First-principles data

Cu2Ge2PBi3 (C2) / DFT (r2SCAN) / mean distance from the Ge site to its first shell of neighbours: 2.348 Å
SrMg$_{5}$Ge$_{2}$O (Cm) / DFT-PBEsol / mean distance from the Ge site to its first shell of neighbours: 3.219 Å
Sc3Au2Zn2Ge2 (Cm) / DFT (r2SCAN) / mean distance from the Ge site to its first shell of neighbours: 2.891 Å
Ge2Te (C2/m) / DFT-PBEsol / mean distance from the Ge site to its first shell of neighbours: 3.325 Å
CsGeH (P2$_{1}$/m) / DFT-PBEsol (remark: doubtful) / mean distance from the Ge site to its first shell of neighbours: 1.618 Å